PBEsol gives Cr$_{3}$Ge (Pm$\bar{3}$n, #223) an average DOS within approximately ±0.4 eV of the Fermi level of 0.741 states/eV per atom.
LDA predicts that the point defect $\mathrm{Ta_{Nb}}$ in NbSF$_{2}$ (P4/mmm, #123) (25% Ta substitution) has an average DOS within approximately ±0.4 eV of the Fermi level of 0.455 states/eV per atom.